Mg₄MnTe₄Se (132) surface [I4̄, no. 82], top layer Mg, then Mg₂MnTe₄Se, from the bulk band edges
functional: r²SCAN+rVV10
valence band maximum below the vacuum level: 5.96 eV

AgAlO2 [Pna21], (010) surface, ending in O over AgAl, from the bulk band edges
functional: DFT (r2SCAN)
valence band maximum below the vacuum level: 6.40 eV

Rb₂KScF₆ (rubidium potassium scandium fluoride) [I4/m, no. 87], (001) surface, top layer a half layer of Rb, then F, from the bulk band edges
functional: hybrid DFT (HSE06)
valence band maximum below the vacuum level: 7.92 eV

cubic antiperovskite Ca3GeO [Pm-3m], (110) surface, ending in half a plane of Ca over CaGeO, from the bulk band edges
functional: DFT (r2SCAN)
remark: The ionisation energy lies outside the usual range, so it may be wrong
valence band maximum below the vacuum level: 1.61 eV

AgHfO(PO₄) [C2/c, no. 15], (111̄) surface, top layer Ag, then 2 O, from the bulk band edges
functional: DFT (r2SCAN)
valence band maximum below the vacuum level: 7.01 eV

Gd₁₁Y₅O₂₄ (gadolinium yttrium oxide) [C2, no. 5], (211̄) surface, top layer 3 O, then 3 O, 3 O, 3 O and 6 Gd, from the bulk band edges
functional: hybrid DFT (HSE06)
valence band maximum below the vacuum level: 6.67 eV

Mg₂Ga₂Se₅ (magnesium gallium selenide) [P3̄m1, no. 164], (0001) surface, top layer Se, then Ga, from the bulk band edges
functional: hybrid DFT (HSE06)
valence band maximum below the vacuum level: 5.53 eV

Ba₃In₄O₉ (barium indium oxide) [R32, no. 155], (101̄1) surface, top layer 2 O, then Ba, from the bulk band edges
functional: hybrid DFT (HSE06)
valence band maximum below the vacuum level: 5.76 eV

HgGa₄Sb₄Te (112̄0) surface [R3m, no. 160], top layer HgGa₄Sb₄Te, then HgGa₄Sb₄Te, from the bulk band edges
functional: hybrid DFT (HSE06)
valence band maximum below the vacuum level: 4.82 eV

trirutile Cr₂TeO₆ (001) surface, top layer CrO₂, then TeO₂, from the bulk band edges
functional: r²SCAN+U
valence band maximum below the vacuum level: 5.40 eV

beta-Er₂Si₂O₇ (010) surface, top layer Er, then 2 O, from the bulk band edges
functional: DFT (r2SCAN)
remark: 4f levels left out
valence band maximum below the vacuum level: 5.70 eV

Hg₃ZrS₂Cl₆ (001) surface [P2₁/c, no. 14], top layer Hg, then SCl, from the bulk band edges
functional: hybrid DFT (HSE06)
valence band maximum below the vacuum level: 7.68 eV

Bi12SiO20 [I23], (100) surface, ending in 2 O over 4 Bi, from the bulk band edges
functional: DFT (r2SCAN)
valence band maximum below the vacuum level: 5.55 eV

Bi3ScSe6 [P21/m], (100) surface, ending in BiSe over Se, from the bulk band edges
functional: r²SCAN+rVV10
valence band maximum below the vacuum level: 4.71 eV

AgMnSnS₄ (silver manganese tin sulfide) [Imma, no. 74], (011) surface, top layer Ag, then 3 S, from the bulk band edges
functional: DFT (r2SCAN)
valence band maximum below the vacuum level: 6.23 eV

Ba₄AgAuO₆ (barium silver gold oxide) [Cmcm, no. 63], (110) surface, top layer Ag, then O and 2 Ba, from the bulk band edges
functional: hybrid DFT (HSE06)
valence band maximum below the vacuum level: 3.93 eV